First-principles data

Task: estimate the r²SCAN result for an O atom (neighbours Ga at 1.85 Å (which has 4 O), Ga at 1.87 Å (4 O), In at 2.28 Å (6 O); 2.34 Å from the defect) at an O vacancy holding one H (charge +1; as H on metal; the missing O was bonded to 1 In and 2 Ga; nearest metals Ga at 1.9 Å, In at 2.3 Å, Ga at 2.5 Å, Ga at 2.8 Å and Ga at 3.5 Å) in amorphous In-Ga oxide (In:Ga = 1:2) (remark: such values missed their lab check; a learned potential made the glass).
Answer: C_Q (e²qQ/h) of ¹⁷O 5.60 MHz and electric field gradient asymmetry parameter 0.74

Task: estimate the LAK on r²SCAN geometries result for an O atom (bonded to 1 Ga and 3 Zn; 2.94 Å from the defect) at an O vacancy (charge 0; the missing O was bonded to 1 In, 1 Ga and 2 Zn; nearest metals Zn at 1.8 Å, In at 1.9 Å, Zn at 1.9 Å, Ga at 2.5 Å and Zn at 3.4 Å) in a-In–Ga–Zn–O with cation ratio In:Ga:Zn = 1:1:2 (remark: such values missed their lab check; a learned potential made the glass; the sign means little, as η is near 1).
Answer: C_Q (e²qQ/h) of ¹⁷O 2.89 MHz

Q: What does r²SCAN give for an O atom (bonded to 3 In at 2.04 to 2.14 Å) in a-In–Ga–Zn–O with cation ratio In:Ga:Zn = 3:2:1 (defect-free, quenched sample 8) (remark: such values missed their lab check; a learned potential made the glass)?
A: The C_Q (e²qQ/h) of ¹⁷O is 4.87 MHz and the electric field gradient asymmetry parameter is 0.53.

Task: estimate the HSE06 on r²SCAN geometries result for an O atom (bonded to 1 In, 1 Ga and 2 Zn; 2.79 Å from the defect) at an O vacancy with one H 2.6 Å away (charge -1; as H on metal; the missing O was bonded to 2 In and 2 Zn; the metals nearest to the vacant site are In at 1.6 Å, In at 1.9 Å, Zn at 2.6 Å, Zn at 2.7 Å and Zn at 2.9 Å) in a-In–Ga–Zn–O with cation ratio In:Ga:Zn = 5:1:6 (remark: such values missed their lab check; a learned potential made the glass; it may ionize in a larger cell; metals trap two of the electrons, and in HSE06 such forms are almost never as stable as charge +1).
Answer: C_Q (e²qQ/h) of ¹⁷O -1.94 MHz

Q: What does r²SCAN give for an O atom (bonded to 4 In; 3.63 Å from the defect) at an O vacancy holding one H (charge +1; as H on metal; the missing O was bonded to 3 In and 1 Ga; nearest metals Ga at 2.0 Å, In at 2.1 Å, In at 2.2 Å, In at 2.4 Å and In at 3.6 Å) in amorphous indium-gallium oxide (3:1 In:Ga) (remark: such values missed their lab check; a learned potential made the glass)?
A: The C_Q (e²qQ/h) of ¹⁷O is 2.67 MHz and the electric field gradient asymmetry parameter is 0.79.

Q: What does r²SCAN give for an O atom (bonded to 3 In and 1 Zn at 2.00 to 2.27 Å) in amorphous In-Ga-Zn oxide (In:Ga:Zn = 2:1:3) (defect-free, quenched sample 3) (remark: such values missed their lab check; a learned potential made the glass)?
A: The C_Q (e²qQ/h) of ¹⁷O is 4.22 MHz and the electric field gradient asymmetry parameter is 0.64.

Task: estimate the HSE06 on r²SCAN geometries result for an O atom (bonded to 2 Ga and 1 Zn; 3.47 Å from the defect) at an O vacancy with one H 2.2 Å away (charge -1; as H on metal; the missing O was bonded to 2 In and 1 Ga; the metals nearest to the vacant site are In at 1.4 Å, In at 1.9 Å, Ga at 2.9 Å, Zn at 3.0 Å and Ga at 3.1 Å) in low-density amorphous InGaZnO4 (5.53 g/cm³) (remark: such values missed their lab check; a learned potential made the glass; it may ionize in a larger cell; metals trap two of the electrons, and in HSE06 such forms are almost never as stable as charge +1).
Answer: C_Q (e²qQ/h) of ¹⁷O -5.26 MHz

Task: estimate the r²SCAN result for an O atom (bonded to 3 In and 1 Zn; 3.24 Å from the defect) at interstitial H (charge +1; as a hydroxyl; nearest metals In at 2.4 Å, In at 2.4 Å, Ga at 2.4 Å, Zn at 2.6 Å and Zn at 3.2 Å) in a-In–Ga–Zn–O with cation ratio In:Ga:Zn = 3:1:2 (remark: such values missed their lab check; a learned potential made the glass).
Answer: C_Q (e²qQ/h) of ¹⁷O -1.55 MHz and electric field gradient asymmetry parameter 0.33

Q: What does LAK on r²SCAN geometries give for an O atom (bonded to 2 Ga and 1 Zn; 3.06 Å from the defect) at an O vacancy holding one H (charge +1; as H on metal; the missing O was bonded to 2 Ga and 1 Zn; nearest metals Ga at 2.0 Å, Ga at 2.0 Å, Zn at 2.6 Å, Ga at 3.1 Å and Ga at 3.3 Å) in amorphous Ga-Zn oxide (Ga:Zn = 5:1) (remark: such values missed their lab check; a learned potential made the glass)?
A: The C_Q (e²qQ/h) of ¹⁷O is 5.97 MHz.

Task: estimate the r²SCAN result for an O atom (bonded to 2 In and 1 Zn; 3.15 Å from the defect) at an O vacancy holding one H (charge +1; as H on metal; the missing O was bonded to 4 Zn; nearest metals Zn at 1.9 Å, Zn at 1.9 Å, Zn at 2.4 Å, Zn at 3.1 Å and Zn at 3.2 Å) in amorphous In-Zn oxide (In:Zn = 1:2) (remark: such values missed their lab check; a learned potential made the glass).
Answer: C_Q (e²qQ/h) of ¹⁷O 4.17 MHz and electric field gradient asymmetry parameter 0.30

Q: What does r²SCAN give for an O atom (bonded to 1 In and 2 Ga; 2.76 Å from the defect) at an O vacancy holding one H (charge +1; as H on metal; the missing O was bonded to 2 Ga and 1 Zn; nearest metals Ga at 1.7 Å, Zn at 2.2 Å, Ga at 2.2 Å, Zn at 2.8 Å and Ga at 3.2 Å) in amorphous In-Ga-Zn oxide (In:Ga:Zn = 2:3:1) (remark: such values missed their lab check; a learned potential made the glass; includes a lasting rearrangement of the glass)?
A: The C_Q (e²qQ/h) of ¹⁷O is 4.87 MHz and the electric field gradient asymmetry parameter is 0.24.

Task: estimate the HSE06 on r²SCAN geometries result for an O atom (bonded to 1 In and 2 Ga; 3.50 Å from the defect) at an O vacancy (charge 0; the missing O was bonded to 3 In and 1 Ga; nearest metals In at 1.7 Å, In at 2.0 Å, In at 2.4 Å, Ga at 2.4 Å and Ga at 3.4 Å) in amorphous indium-gallium oxide (1:1 In:Ga) (remark: such values missed their lab check; a learned potential made the glass).
Answer: C_Q (e²qQ/h) of ¹⁷O 5.21 MHz

Q: What does LAK on r²SCAN geometries give for an O atom (neighbours Zn at 2.06 Å (which has 4 O), In at 2.17 Å (5 O), In at 2.18 Å (6 O), In at 2.18 Å (5 O); 3.25 Å from the defect) at an O vacancy (charge 0; the missing O was bonded to 3 In and 1 Zn; nearest metals In at 1.6 Å, Zn at 1.8 Å, In at 2.0 Å, In at 2.9 Å and In at 3.7 Å) in amorphous indium-zinc oxide (2:1 In:Zn) (remark: such values missed their lab check; a learned potential made the glass; includes a lasting rearrangement of the glass; the sign means little, as η is near 1)?
A: The C_Q (e²qQ/h) of ¹⁷O is -1.04 MHz and the electric field gradient asymmetry parameter is 0.96.

Q: What does r²SCAN give for an O atom (neighbours Ga at 1.85 Å (which has 5 O), Ga at 1.90 Å (5 O), Ga at 1.94 Å (4 O); 2.62 Å from the defect) at interstitial H (charge -1; as H on metal; nearest metals Ga at 1.7 Å, Ga at 1.8 Å, Ga at 2.6 Å, Ga at 2.9 Å and Ga at 3.2 Å) in amorphous Ga2O3 (remark: such values missed their lab check; a learned potential made the glass; usually not the lowest form at this charge)?
A: The C_Q (e²qQ/h) of ¹⁷O is 4.95 MHz and the electric field gradient asymmetry parameter is 0.65.

Q: What does r²SCAN give for an O atom (bonded to 3 Ga at 1.82 to 2.19 Å) in amorphous gallium-zinc oxide (2:1 Ga:Zn) (defect-free, quenched sample 4) (remark: such values missed their lab check; a learned potential made the glass)?
A: The C_Q (e²qQ/h) of ¹⁷O is 5.60 MHz and the electric field gradient asymmetry parameter is 0.27.

Task: estimate the HSE06 on r²SCAN geometries result for an O atom (bonded to 1 Ga and 2 Zn; to 1 Ga and 3 Zn without the defect; 3.37 Å from the defect) at an O vacancy (charge +2; the missing O was bonded to 4 Zn; nearest metals Zn at 2.0 Å, Zn at 2.2 Å, Zn at 2.6 Å, Zn at 2.9 Å and Zn at 3.3 Å) in amorphous gallium-zinc oxide (1:5 Ga:Zn) (remark: such values missed their lab check; a learned potential made the glass; the sign means little, as η is near 1).
Answer: C_Q (e²qQ/h) of ¹⁷O -4.97 MHz

Task: estimate the HSE06 on r²SCAN geometries result for an O atom (bonded to 2 Ga and 1 Zn; 1.77 Å from the defect) at interstitial H (charge -1; as a hydroxyl; nearest metals Zn at 2.4 Å, Ga at 2.6 Å, Zn at 2.6 Å, Ga at 2.6 Å and Zn at 3.0 Å) in amorphous gallium-zinc oxide (1:2 Ga:Zn) (remark: such values missed their lab check; a learned potential made the glass; metals trap two of the electrons, and in HSE06 such forms are almost never as stable as charge +1).
Answer: C_Q (e²qQ/h) of ¹⁷O 4.36 MHz

Task: estimate the LAK on r²SCAN geometries result for an O atom (bonded to 4 In; 3.09 Å from the defect) at an O vacancy (charge +2; the missing O was bonded to 3 In and 1 Zn; nearest metals Zn at 2.2 Å, In at 2.4 Å, In at 2.5 Å, In at 2.6 Å and In at 3.0 Å) in a-In–Ga–Zn–O with cation ratio In:Ga:Zn = 5:1:3 (remark: such values missed their lab check; a learned potential made the glass).
Answer: C_Q (e²qQ/h) of ¹⁷O 1.20 MHz

Task: estimate the HSE06 on r²SCAN geometries result for an O atom (bonded to 1 In and 2 Ga; 2.78 Å from the defect) at an O vacancy (charge 0; the missing O was bonded to 1 In and 2 Ga; nearest metals Ga at 1.3 Å, In at 1.9 Å, Ga at 2.0 Å, Zn at 3.3 Å and Ga at 3.4 Å) in a-In–Ga–Zn–O with cation ratio In:Ga:Zn = 1:4:1 (remark: such values missed their lab check; a learned potential made the glass; the sign means little, as η is near 1).
Answer: C_Q (e²qQ/h) of ¹⁷O 3.75 MHz

Q: What does HSE06 on r²SCAN geometries give for an O atom (bonded to 2 Ga and 1 Zn; 3.30 Å from the defect) at an O vacancy holding one H (charge -1; as H on metal; the missing O was bonded to 1 Ga and 3 Zn; nearest metals Zn at 1.5 Å, Ga at 1.7 Å, Zn at 2.0 Å, Zn at 2.3 Å and Ga at 3.4 Å) in a-In–Ga–Zn–O with cation ratio In:Ga:Zn = 1:3:6 (remark: such values missed their lab check; a learned potential made the glass; metals trap two of the electrons, and in HSE06 such forms are almost never as stable as charge +1)?
A: The C_Q (e²qQ/h) of ¹⁷O is 5.86 MHz.

Task: estimate the HSE06 on r²SCAN geometries result for an O atom (bonded to 1 In, 1 Ga and 2 Zn; 3.93 Å from the defect) at interstitial H (charge +1; as a hydroxyl; nearest metals Ga at 2.3 Å, Zn at 2.4 Å, Zn at 2.4 Å, Ga at 2.7 Å and Zn at 2.7 Å) in a-In–Ga–Zn–O with cation ratio In:Ga:Zn = 1:3:2 (remark: such values missed their lab check; a learned potential made the glass).
Answer: C_Q (e²qQ/h) of ¹⁷O -2.14 MHz

Q: What does r²SCAN give for an O atom (bonded to 2 In and 2 Zn; 3.34 Å from the defect) at interstitial H (charge +1; as a hydroxyl; nearest metals Zn at 2.2 Å, Zn at 2.4 Å, Zn at 2.5 Å, Zn at 2.6 Å and Zn at 3.0 Å) in amorphous indium-zinc oxide (1:5 In:Zn) (remark: such values missed their lab check; a learned potential made the glass; includes a lasting rearrangement of the glass)?
A: The C_Q (e²qQ/h) of ¹⁷O is -2.40 MHz and the electric field gradient asymmetry parameter is 0.36.

Task: estimate the LAK on r²SCAN geometries result for an O atom (of a hydroxyl; neighbours Ga at 2.02 Å (which has 5 O), Ga at 2.15 Å (5 O), In at 2.32 Å (6 O); H at 0.991 Å; 0.99 Å from the defect) at interstitial H (charge +1; as a hydroxyl; nearest metals Ga at 2.5 Å, Ga at 2.6 Å, In at 2.8 Å, Ga at 2.8 Å and Ga at 2.8 Å) in amorphous indium-gallium oxide (1:5 In:Ga) (remark: such values missed their lab check; a learned potential made the glass; includes a lasting rearrangement of the glass; the sign means little, as η is near 1).
Answer: C_Q (e²qQ/h) of ¹⁷O -4.41 MHz and electric field gradient asymmetry parameter 0.82

Task: estimate the r²SCAN result for an O atom (bonded to 3 In and 1 Zn; 3.37 Å from the defect) at an O vacancy (charge 0; the missing O was bonded to 3 In and 1 Zn; nearest metals In at 2.0 Å, In at 2.1 Å, Zn at 2.5 Å, In at 2.7 Å and Zn at 2.9 Å) in a-In–Ga–Zn–O with cation ratio In:Ga:Zn = 3:1:1 (remark: such values missed their lab check; a learned potential made the glass; it may ionize in a larger cell; the sign means little, as η is near 1).
Answer: C_Q (e²qQ/h) of ¹⁷O 1.29 MHz and electric field gradient asymmetry parameter 1

Task: estimate the r²SCAN result for an O atom (neighbours Zn at 1.92 Å (which has 3 O), Ga at 2.00 Å (4 O), Zn at 2.10 Å (5 O), In at 2.11 Å (4 O); 2.46 Å from the defect) at an O vacancy holding one H (charge +1; as H on metal; the missing O was bonded to 1 In, 1 Ga and 1 Zn; nearest metals Ga at 1.8 Å, Zn at 2.3 Å, In at 2.6 Å, Ga at 3.2 Å and Zn at 3.3 Å) in a-In–Ga–Zn–O with cation ratio In:Ga:Zn = 1:2:1 (remark: such values missed their lab check; a learned potential made the glass).
Answer: C_Q (e²qQ/h) of ¹⁷O 2.13 MHz and electric field gradient asymmetry parameter 0.71

Task: estimate the r²SCAN result for an O atom (bonded to 4 Zn; 3.56 Å from the defect) at interstitial H (charge +1; as a hydroxyl; nearest metals Zn at 2.3 Å, Zn at 2.4 Å, Zn at 2.5 Å, Zn at 2.8 Å and In at 3.3 Å) in amorphous indium-zinc oxide (1:3 In:Zn) (remark: such values missed their lab check; a learned potential made the glass; includes a lasting rearrangement of the glass).
Answer: C_Q (e²qQ/h) of ¹⁷O 1.69 MHz and electric field gradient asymmetry parameter 0.52

Task: estimate the r²SCAN result for an O atom (bonded to 2 In and 1 Ga; to 3 In without the defect; 2.40 Å from the defect) at interstitial H (charge -1; as H on metal; nearest metals In at 1.8 Å, In at 2.0 Å, Ga at 2.7 Å, In at 3.5 Å and In at 3.6 Å) in amorphous indium-gallium oxide (2:1 In:Ga) (remark: such values missed their lab check; a learned potential made the glass; usually not the lowest form at this charge; includes a lasting rearrangement of the glass).
Answer: C_Q (e²qQ/h) of ¹⁷O 5.86 MHz and electric field gradient asymmetry parameter 0.40

Q: What does HSE06 on r²SCAN geometries give for an O atom (bonded to 1 Ga and 2 Zn; 2.99 Å from the defect) at interstitial H (charge -1; as a hydroxyl; nearest metals Ga at 2.3 Å, Zn at 2.4 Å, Zn at 2.6 Å, Zn at 2.7 Å and Zn at 2.9 Å) in amorphous gallium-zinc oxide (1:1 Ga:Zn) (remark: such values missed their lab check; a learned potential made the glass; metals trap two of the electrons; the sign means little, as η is near 1)?
A: The C_Q (e²qQ/h) of ¹⁷O is -4.35 MHz.

Task: estimate the HSE06 on r²SCAN geometries result for an O atom (neighbours Zn at 1.86 Å (which has 4 O), Zn at 2.01 Å (5 O), In at 2.12 Å (5 O), In at 2.27 Å (5 O); 2.72 Å from the defect) at an O vacancy (charge 0; the missing O was bonded to 2 In and 2 Zn; nearest metals In at 1.6 Å, Zn at 1.9 Å, In at 2.2 Å, Zn at 2.7 Å and In at 3.8 Å) in amorphous indium-zinc oxide (5:1 In:Zn) (remark: such values missed their lab check; a learned potential made the glass; it may ionize in a larger cell).
Answer: C_Q (e²qQ/h) of ¹⁷O 1.09 MHz and electric field gradient asymmetry parameter 0.48

Q: What does HSE06 on r²SCAN geometries give for an O atom (bonded to 3 In and 1 Zn; to 3 In without the defect; 2.74 Å from the defect) at interstitial H (charge -1; as H on metal; nearest metals In at 1.8 Å, In at 2.7 Å, Zn at 2.9 Å, In at 2.9 Å and Zn at 3.5 Å) in amorphous indium-zinc oxide (1:1 In:Zn) (remark: such values missed their lab check; a learned potential made the glass; the structure isn't a minimum in HSE06; usually not the lowest form at this charge)?
A: The C_Q (e²qQ/h) of ¹⁷O is 4.77 MHz.

Task: estimate the HSE06 on r²SCAN geometries result for an O atom (bonded to 3 In; 1.92 Å from the defect) at two interstitial H from a split H2 (charge 0; as one H on metal and a hydroxyl; the metals nearest to either H are In at 1.9 Å, In at 2.0 Å, In at 2.5 Å, In at 2.6 Å and In at 2.7 Å) in amorphous In-Ga-Zn oxide (In:Ga:Zn = 10:1:1) (remark: such values missed their lab check; a learned potential made the glass; the sign means little, as η is near 1).
Answer: C_Q (e²qQ/h) of ¹⁷O -4.23 MHz